Computed values

When interstitial oxygen close to the interface of SiO2 with the (11-20) face of 4H-SiC (on the amorphous SiO2 side of interface 1 at 3.5 Å, 1 O + 1 Si neighbours in the +1 state and 2 Si in the -2 state) is calculated with HISS (remark: one site in one model; the defect moves or rebonds away from this site; not converged with the cell's size; the same calculation in HSE06 missed its lab check), the disproportionation energy U_eff for 2 D^q → D^(q+1) + D^(q−1), q = 0 is 2.49 eV.